Calculated properties

Sr2PtCu3Ge4 [P-4m2]; r2SCAN meta-GGA (remark: metallic, and in good metals electrons carry most of the heat); K/G: 2.41; compressional wave velocity: 4.15 km/s; sound velocity vT (shear mode): 2.14 km/s; average acoustic velocity: 2.40 km/s; Debye temperature: 269 K; amorphous limit of the lattice thermal conductivity: 0.66 W/m·K
monoclinic IrIn [C2/m, monoclinic]; r2SCAN meta-GGA; real relative permittivity (n² − k²) at 633 nm: -1.6; imaginary dielectric function ε2(633 nm): 19
cubic UPb3 [Pm-3m, cubic]; r2SCAN meta-GGA; mean Bader effective charge QB of U: 1.33 e; mean Bader effective charge QB of Pb: -0.44 e
orthorhombic Hf2Co5B4 [Fmmm, orthorhombic]; r2SCAN meta-GGA; main component Vzz of the EFG tensor at Hf: 8.59 ×10²¹ V/m²; quadrupole asymmetry parameter for hafnium: 0.42; magnitude of the Hf quadrupole coupling constant: 700 MHz; maximum hafnium nuclear quadrupole resonance (NQR) frequency: 147 MHz; main component Vzz of the EFG tensor at B: 1.06 ×10²¹ V/m²; quadrupole asymmetry parameter for boron: 0.81
MoPd3 [Pmmn]; r2SCAN meta-GGA; partial DOS of Mo 4d states at EF per eV and Mo atom: 1.38; partial DOS of Pd 4d states at EF per eV and Pd atom: 0.33
tetragonal Au2Zn2In [I4/mmm, tetragonal]; r2SCAN meta-GGA; number of 5p electrons per indium atom in filled states: 2.3; DOS-weighted average of E − EF over occupied In 5p states: -3.72 eV
Cs2PtU3O12 [R-3m]; r2SCAN meta-GGA; main component Vzz of the EFG tensor at Cs: 1.04 ×10²¹ V/m²; quadrupole asymmetry parameter for cesium: 0.00; magnitude of the Cs quadrupole coupling constant: 0.087 MHz; maximum cesium nuclear quadrupole resonance (NQR) frequency: 0.019 MHz; main component Vzz of the EFG tensor at U: 14.4 ×10²¹ V/m²; quadrupole asymmetry parameter for uranium: 0.54
orthorhombic Co2B [Fddd, orthorhombic]; r2SCAN meta-GGA; μ_B: -0.06 μ_B